compound & case & theory & remark & Q$_{Bader}$ of Ir (ground state) [e] & final-state partial charge on Ir from Bader analysis, including the charge of the core hole [e] \\
\hline
bare Ir(111) & surface Ir atom (bonded to 9 Ir, and to As of the adsorbate; 0.1 Å above the adsorbate-free surface's top heavy atom) beside reacted AsH3 (split into As (on Ir) and 3 × H (on Ir)), coverage 0.98 per nm² & r²SCAN on r²SCAN+rVV10 geometries & other products may be lower & -0.14 & -0.29 \\